DFT results

AM05 predicts that Ir2Rh3Pt2 (C2/m, no. 12) has a density of states N(E) averaged over approximately E_F ± 0.2 eV of 1.365 states/eV per atom.
rSCAN gives Hf2Ni3CuAl2 (P3m1, no. 156) a density of states N(E) averaged over approximately E_F ± 0.2 eV of 0.382 states/eV per atom.
HSE06 predicts that MnPdPtO6 (P-31m, no. 162) (remark: not the ground state) has a magnetic moment per atom of 0.33 Bohr magnetons per atom.
v2-sregTM gives NbRe3S4Se4 (P-6m2, no. 187) a density of states N(E) averaged over approximately E_F ± 0.4 eV of 0.670 states/eV per atom.
PET-OMat-S+D3(BJ) (machine-learned potential) gives C12H10Cl2HgN2O4 (P-1, no. 2) (under biaxial strain of -4.5% in the (001) plane) an E_strain of 3.352 meV atom⁻¹ and a mean in-plane normal stress in the tension-positive convention of -1.129 GPa.
GW (G0W0 from r2SCAN) predicts that GeIBr2 (C2/m, no. 12) (1 GPa) has a theoretical E_g^dir of 4.553 eV.
r2SCAN+SOC predicts that BaSrHfS4 (Cmmm, no. 65) (under biaxial strain of +1% in the (001) plane) has a mean atomic volume of 27.0 Å³/atom.
PBEsol gives CdZrN2 (P3m1) a ΔH_f of -0.82 eV/atom.
PET-OMat-S (machine-learned potential) predicts that Fe3Co2 (P-3m1, no. 164) (under biaxial strain of -1.5% in the (0001) plane) has a mean atomic volume of 12.5 Å³/atom.
LDA gives Zr2Sn (I4/mcm) (remark: doubtful: it includes the strain energy of another functional's geometry) a ΔH_f of -0.49 eV/atom.
LDA predicts that CuFeBi (P4/nmm, no. 129) (uniaxial strain ∥ [001]: -0.8%) (remark: doubtful) has a magnetocrystalline anisotropy energy (positive for an easy axis) of -0.431 meV atom⁻¹ and a magnetocrystalline anisotropy energy per unit volume (positive values favor an easy axis) of -4.291 MJ/m³.
PET-OMat-S (machine-learned potential) predicts that Zn3HgSe2Te2 (Amm2) (remark: without LO-TO splitting) has a top zone-centre optical mode of 180 1/cm.
PBEsol+D3 predicts that In2Al2SbAs3 (Cmmm, no. 65) has a density of states N(E) averaged over approximately E_F ± 0.2 eV of 0.483 states/eV per atom.
r²SCAN gives SrFeN2 (Cmce) (+0.75% biaxial strain in the (100) plane) a mean atomic volume of 14.1 Å³/atom.
PBEsol predicts that AgGaS2 (I-42d, no. 122) (using the AgGaSe2 cell parameters) has a theoretical bandgap of 0.48 eV. Experiment gives unstrained AgGaS2 (I-42d) a band gap of 2.62 eV (298 K).
PBEsol gives SrS3 (P-42_1m, no. 113) a mean atomic volume of 21.4 Å³/atom.
r²SCAN predicts that Sr2SnBr8 (C2/m) has a photon energy at which the absorption coefficient reaches 10 μm⁻¹ of 3.150 eV, a reflectivity R(λ = 589 nm) of 14.09 %, a refractive index n (λ = 589 nm) of 2.182, an extinction coefficient at 589 nm of 0.186, a refractive index n (λ = 193 nm) of 2.415 and an extinction coefficient at 193 nm of 0.914.
PBEsol+D3(BJ) predicts that C4F6 (R-3m, no. 166) (under biaxial strain of +2% in the (0001) plane) (remark: without LO-TO splitting) has a top zone-centre optical mode of 2340 1/cm.
HSE06 gives Y3Sc3Al2N8 (R3m) (+0.75% uniaxial strain along [1-100]) a lattice parameter c of 62.55 Å, a ρ of 5.013 g/cm^3, a mean distance to the closest neighbouring atom of 2.245 Å, a minimum first-shell distance around N of 2.158 Å, a longest N–neighbour distance in the first coordination sphere of 2.369 Å and an average lateral strain of -0.192 %.
r²SCAN predicts that Ag3SO4F (P-43m, no. 215) has an orientationally averaged effective hole mass (harmonic average) of 1.360 m_e.
HSE06 predicts that BaCaPb (Pnma, no. 62) (under biaxial strain of -1.5% in the (100) plane) has a theoretical bandgap of 0.67 eV.
BEEF-vdW predicts that Ba4Pd4Li3AgZn4 (R3m, no. 160) has a density of states N(E) averaged over approximately E_F ± 0.4 eV of 0.529 states/eV per atom.
PBEsol predicts that VAu4 (C2/m, no. 12) (under biaxial strain of -2.4% in the (001) plane) has a mean atomic volume of 16.1 Å³/atom.
r2SCAN+rVV10 predicts that SnCdSe2 (P3m1, no. 156) has a ρ of 5.231 g/cm^3, a mean distance to the closest neighbouring atom of 2.664 Å, an a-axis length of 4.239 Å, a lattice parameter c of 15.88 Å and an average distance from the Cd site to its 3 nearest neighbors of 2.540 Å.
r2SCAN+D3(BJ) predicts that GeH3F2NOS (P-1, no. 2) (0.5 GPa) (remark: doubtful) has an average electron effective mass of 0.80 m_e.
vdW-DF-cx gives ordered Zr0.5Ti0.5Se2 (P2/m, no. 10) (-3% biaxial strain in (001), no Poisson relaxation) a density of states N(E) averaged over approximately E_F ± 0.2 eV of 0.226 states/eV per atom.
r2SCAN+D3(BJ) predicts that V3S3Se2Te (P3m1, no. 156) has a magnetic moment per atom of 0.33 Bohr magnetons per atom.
HSE06+D3(BJ) predicts that C6HF5O (Cc, no. 9) has a theoretical bandgap of 4.33 eV.
r²SCAN predicts that Ge2Te3 (P1, no. 1) has a mean atomic volume of 31.4 Å³/atom.
r²SCAN gives PbPdPt2O6 (Cmmm, no. 65) a mean atomic volume of 12.5 Å³/atom.
HISS gives Y2Mn2Ga2B (C2/m, no. 12) (remark: doubtful: it relaxed to a cell whose proportions differ from the given one's by over 8%) a density of states N(E) averaged over approximately E_F ± 0.2 eV of 0.254 states/eV per atom.
PET-OMat-S (machine-learned potential) gives Co2Ru4Ni6Cu3 (C2/m) (-2.25% uniaxial strain along [010], other dimensions held) an E_strain of 6.996 meV atom⁻¹ and a uniaxial stress (tension positive) of -8.765 GPa.